crystal & symmetry & functional & remark & S_a (undoped, 300 K) [uV/K] & S_a (undoped, 600 K) [uV/K] & S_a (undoped, 900 K) [uV/K] & intrinsic Seebeck coefficient along the b axis at 300 K [uV/K] & intrinsic Seebeck coefficient along the b axis at 600 K [uV/K] & intrinsic Seebeck coefficient along the b axis at 900 K [uV/K] \\
\hline
Si2Se & Cmcm & r2SCAN+SOC & The undoped crystal's own electrons and holes change the coefficient by 10 μV/K or more up to 10¹⁹ per cm³ at 300 K, up to 10²⁰ at 600 K and up to 10²⁰ at 900 K, and the second set's often at heavier doping and lower temperature too. Those values, of which some even have their sign reversed, hang on the gap, and on giving electrons and holes the same relaxation time. r2SCAN usually makes a gap too narrow. HSE06 gives these bands a gap of 0.50 eV & -32 & -31 & -33 & 294 & 256 & 234 \\